Computed values

compound & symmetry & theory & remark & result \\
\hline
monoclinic Zn2MgAsClI2 & Pm & r2SCAN & doubtful & hole mass (harmonic mean over directions) 0.395 m_e \\
Li2CdSnSe2Te2 & C2 & r2SCAN & - & hole mass (harmonic mean over directions) 0.473 m_e \\
rhombohedral LaNa2CsI6 & R3 & AM05 & doubtful & hole mass (harmonic mean over directions) 1.836 m_e \\
rhombohedral HgNa2Cs2As2 & R-3m & PBEsol & - & hole mass (harmonic mean over directions) 1.421 m_e; shear modulus (Hill average) 4.42 GPa; Young's modulus (Hill average) 12.05 GPa; elastic constant C11 23.54 GPa; elastic constant C12 8.83 GPa \\
Pb4Br4I3Cl & Cm & LDA & doubtful & hole mass (harmonic mean over directions) 1.727 m_e \\
TlKF2 & R-3m & PBEsol+D3(BJ) & - & hole mass (harmonic mean over directions) 2.872 m_e; shear modulus (Hill average) 17.27 GPa; Young's modulus (Hill average) 45.40 GPa; elastic constant C11 59.17 GPa; elastic constant C12 24.09 GPa \\
trigonal BiSb3Te4I4 & P3m1 & HSE06+D3(BJ) & - & hole mass (harmonic mean over directions) 0.614 m_e; shear modulus (Hill average) 17.15 GPa; Young's modulus (Hill average) 42.71 GPa; elastic constant C11 61.22 GPa; elastic constant C12 15.90 GPa; elastic constant C13 15.85 GPa \\
monoclinic TaTlSr2O6 & C2/m & PBEsol & doubtful & hole mass (harmonic mean over directions) 0.633 m_e \\
ZnSiN2 & R-3m & mBJ & - & hole mass (harmonic mean over directions) 0.738 m_e \\
tetragonal InK3Br4 & I4/mmm & PBEsol & - & hole mass (harmonic mean over directions) 0.378 m_e; shear modulus (Hill average) 7.64 GPa; Young's modulus (Hill average) 19.92 GPa; elastic constant C11 39.61 GPa; elastic constant C12 5.58 GPa \\
orthorhombic TiZrAl4O10 & Amm2 & r2SCAN & - & hole mass (harmonic mean over directions) 1.123 m_e \\
orthorhombic AlIn2ScN4 & Amm2 & r2SCAN & doubtful & hole mass (harmonic mean over directions) 1.162 m_e \\
Ag2NaAsSe4 & I-4 & r2SCAN & doubtful & hole mass (harmonic mean over directions) 1.217 m_e \\
CdIn2PbO6 & R3 & r2SCAN+rVV10 & - & hole mass (harmonic mean over directions) 2.338 m_e \\
trigonal Ta2LuK3O8 & P-3m1 & r2SCAN+D3(BJ)-ATM & doubtful & hole mass (harmonic mean over directions) 4.237 m_e \\
orthorhombic WMoSc4N8 & F222 & r2SCAN+SOC & - & hole mass (harmonic mean over directions) 0.936 m_e; energy of mixing from Sc2WN4 and Sc2MoN4 in the Fddd structure 0.094 meV/atom \\
triclinic CdMg2PbTeSSe2 & P1 & EV93 & - & hole mass (harmonic mean over directions) 0.718 m_e \\
cubic AlAgRb2I6 & Fm-3m & r2SCAN & doubtful & hole mass (harmonic mean over directions) 0.822 m_e \\
SrCdOSe & P63mc & PBEsol & - & hole mass (harmonic mean over directions) 0.366 m_e; shear modulus (Hill average) 23.68 GPa; Young's modulus (Hill average) 62.40 GPa; elastic constant C11 95.23 GPa; elastic constant C12 46.82 GPa \\
cubic TaGaBa2O6 & Fm-3m & MS1 & doubtful & hole mass (harmonic mean over directions) 1.327 m_e \\
tetragonal AlGaY3N5 & I4mm & AM05 & doubtful: the gap is so narrow that the bands may be inverted & hole mass (harmonic mean over directions) 0.349 m_e \\
tetragonal Ga2CS & P-4m2 & r2SCAN & - & hole mass (harmonic mean over directions) 0.333 m_e \\
cubic RhZrAs & F-43m & LDA & - & hole mass (harmonic mean over directions) 0.369 m_e; shear modulus (Hill average) 64.56 GPa; Young's modulus (Hill average) 172.1 GPa; elastic constant C11 238.9 GPa; elastic constant C12 138.3 GPa \\
SrBiSbSnO6 & R3 & TASK & - & hole mass (harmonic mean over directions) 3.774 m_e \\